Computed values

AlZn₂Ni₄Ge(112̄0) surface [R3̄m, rhombohedral] (no spin) was studied in r2SCAN, where its E_vac − EF equals 4.85 eV.